Computed values

When a Ti-for-Cr substitution in a sheet of chromium(III) chloride (1 in 8) is calculated with revPBE, the computed widest gap near the Fermi level is 1.289 eV and the computed gap between filled and empty levels is 0.276 eV.
When a (11-20)-oriented surface of ordered InP0.5Sb0.5 [No. 156] (8.9 Å film) is calculated with DFT (PBE), the electron affinity is 3.96 eV.